| compound | symmetry | system | functional | calculated band gap [eV] |
|---|---|---|---|---|
| trigonal In3GaSe3S | P3m1 | biaxially strained by -0.75% in the (0001) plane | PBE+D3(BJ) | 0.60 |